Task: estimate the transition-state theory on optB88-vdW//r2SCAN+rVV10 (no better than guessing on published processes) result for the initial uptake of tricarbonyl(trimethylenemethane)ruthenium after the inhibitor trimethylamine (100 Pa; a full layer wherever it stays) on pristine Ru(0001) against a methylated amorphous SiO2 model of SiOCH bearing 2.8 Si-CH3 and 1.4 OH groups per nm² (gas-phase precursor at a pressure of 10 Pa) (remark: r2SCAN+rVV10 missed its lab check on sticking probabilities; first steps on ideal surfaces, not a film's selectivity; one patch of a glass that a learned potential made; the limits are for a further step that takes 1 s or no time; the slab may have a lower form; this approach missed its lab check on selectivity; uptake on Ru(0001) is rough; uptake on SiOCH may be too low).
Answer: lower bound on the base-10 logarithm of the uptake rate on Ru(0001) relative to SiOCH at 250 °C -4.2, lower bound on the base-10 logarithm of the uptake rate on Ru(0001) relative to SiOCH at 350 °C -3.5, upper limit of log10 of the uptake rate on Ru(0001) over that on SiOCH at 250 °C -2.5 and upper limit of log10 of the uptake rate on Ru(0001) over that on SiOCH at 350 °C 0.0